First-principles data

Formula & Symmetry & Functional & Formation energy per atom [eV/atom] & measured \\
\hline
ThCo2B2N & I4/mmm & DFT-r2SCAN & -0.74 & - \\
NaHS & R3m & rev-vdW-DF2 & -0.72 & NaHS (II, R-3m): formation enthalpy = -236.4 kJ/mol \\